Computed values

When HCO on Ru(0001) in the presence of preadsorbed EtCp (1.9 ligands/nm²) (A = 1.59 nm²) is calculated with rev-vdW-DF2 (remark: an adsorbed state may be short-lived), the shortest bond from adsorbate C to surface Ru is 1.97 Å, the shortest bond from adsorbate O to surface Ru is 2.16 Å, the C-H bond length within the adsorbate is 1.12 Å and the C-O bond length within the adsorbate is 1.28 Å.